DFT results

AgKRbAs in P2_1/m, #11
functional: DFT-HSE06
calculated smallest direct gap: 1.785 eV
hole mass (harmonic mean over directions): 2.252 m_e

4H-ZnS in P63mc, -0.5% biaxial strain in the (11-20) plane
functional: DD-PBE0
calculated smallest direct gap: 3.335 eV
median energy of the optical transitions: 7.471 eV
measured: unstrained ZnS (4H, P63mc): band gap = 3.85 eV

Ag3K2CsC6 in C2/m, #12
functional: GW (G0W0 from r²SCAN)
calculated smallest direct gap: 4.582 eV

ordered Mg0.2Zn0.4Hg0.4Te in Cm, #8
functional: PBE0
calculated smallest direct gap: 1.879 eV

ordered Mg0.5Hg0.25Zn0.25S in I-42m, #121, +0.75% shear, axes [100] and [001]
functional: r²SCANh
calculated smallest direct gap: 2.789 eV

Ga6InAs7 in R3m, #160, (0001) biaxial strain, ε = -2.4%
functional: GW (G0W0 from r²SCAN)
calculated smallest direct gap: 1.167 eV

ordered Cd0.5Hg0.5Se0.25Te0.75 in P3m1, #156
functional: DFT-HSE06
calculated smallest direct gap: 0.221 eV

ScBaTe2F in P4/mmm, #123
functional: r²SCAN+rVV10
calculated smallest direct gap: 0.507 eV